Ag2In2TeSe3 [C2] / r2SCAN+rVV10 / rate of change of the band gap with pressure: 28.0 meV/GPa / calculated change in band gap per unit volumetric strain: -1.42 eV / calculated volume deformation potential of the minimum direct band gap: -1.42 eV / bulk modulus: 50.9 GPa
TlSnBrF2 [P2_1/m] / r2SCAN+rVV10 / effective hole mass along a direction 16° from the a axis: 0.92 m₀ / effective hole mass along a direction tilted 16° from the normal to the a–b plane: 1.7 m₀ / b-axis hole effective mass: 1.8 m₀